DFT results

- ZnCrSnF6 (Cc): r2SCAN+U Zn-site Vzz 5.78 ×10²¹ V/m², asymmetry parameter η of the Zn EFG tensor 0.16, magnitude of e²qQ/h at the Zn site 17.1 MHz, max. NQR freq. (Zn) 5.09 MHz, Cr-site Vzz -1.07 ×10²¹ V/m², asymmetry parameter η of the Cr EFG tensor 0.37
- Mg2Rh2Ge3 (C2/m): DFT-r2SCAN Mg-site Vzz -1.60 ×10²¹ V/m², asymmetry parameter η of the Mg EFG tensor 0.64, magnitude of e²qQ/h at the Mg site 7.68 MHz, max. NQR freq. (Mg) 2.16 MHz, Rh-site Vzz -3.13 ×10²¹ V/m², asymmetry parameter η of the Rh EFG tensor 0.36
- Cs2GaTiI6 (Immm): r2SCAN+U+rVV10 Cs-site Vzz -0.52 ×10²¹ V/m², asymmetry parameter η of the Cs EFG tensor 0.52, magnitude of e²qQ/h at the Cs site 0.043 MHz, max. NQR freq. (Cs) 0.009 MHz, Ga-site Vzz -0.25 ×10²¹ V/m², asymmetry parameter η of the Ga EFG tensor 0.18
- TiRu4Al3 (I4/mmm): DFT-r2SCAN Ti-site Vzz -0.69 ×10²¹ V/m², asymmetry parameter η of the Ti EFG tensor 0.00, magnitude of e²qQ/h at the Ti site 4.15 MHz, max. NQR freq. (Ti) 0.889 MHz, Ru-site Vzz 1.00 ×10²¹ V/m², asymmetry parameter η of the Ru EFG tensor 0.32
- BaAg6Bi2 (P4/mmm): r2SCAN+rVV10 Ba-site Vzz 1.52 ×10²¹ V/m², asymmetry parameter η of the Ba EFG tensor 0.00, magnitude of e²qQ/h at the Ba site 8.70 MHz, max. NQR freq. (Ba) 4.35 MHz, Bi-site Vzz 54.5 ×10²¹ V/m², asymmetry parameter η of the Bi EFG tensor 0.00
- Zr3Ag2Ga4 (C2/m): DFT-r2SCAN Ag-site Vzz 4.83 ×10²¹ V/m², asymmetry parameter η of the Ag EFG tensor 0.02
- Sc2Zr3Fe2 (C2/m): DFT-r2SCAN Sc-site Vzz 1.88 ×10²¹ V/m², asymmetry parameter η of the Sc EFG tensor 0.11, magnitude of e²qQ/h at the Sc site 9.98 MHz, max. NQR freq. (Sc) 2.14 MHz, Fe-site Vzz -2.47 ×10²¹ V/m², asymmetry parameter η of the Fe EFG tensor 0.61
- HfZrMoZn (P4mm): DFT-r2SCAN Zn-site Vzz -1.87 ×10²¹ V/m², asymmetry parameter η of the Zn EFG tensor 0.00, magnitude of e²qQ/h at the Zn site 5.53 MHz, max. NQR freq. (Zn) 1.66 MHz
- C12H12CoN10O2 (Aea2): r2SCAN+rVV10 Co-site Vzz -17.1 ×10²¹ V/m², asymmetry parameter η of the Co EFG tensor 0.43, magnitude of e²qQ/h at the Co site 174 MHz, max. NQR freq. (Co) 36.5 MHz
- ZrRhIn2 (I4/mmm): DFT-r2SCAN Zr-site Vzz 1.03 ×10²¹ V/m², asymmetry parameter η of the Zr EFG tensor 0.00, magnitude of e²qQ/h at the Zr site 4.38 MHz, max. NQR freq. (Zr) 1.31 MHz, Rh-site Vzz -4.91 ×10²¹ V/m², asymmetry parameter η of the Rh EFG tensor 0.00
- Y2MgMnO6 (C2/m): r2SCAN+U Mn-site Vzz 1.28 ×10²¹ V/m², asymmetry parameter η of the Mn EFG tensor 0.58, magnitude of e²qQ/h at the Mn site 10.2 MHz, max. NQR freq. (Mn) 2.90 MHz
- Sr2Ga3Sn (Fmmm): DFT-r2SCAN Sn-site Vzz -7.78 ×10²¹ V/m², asymmetry parameter η of the Sn EFG tensor 0.10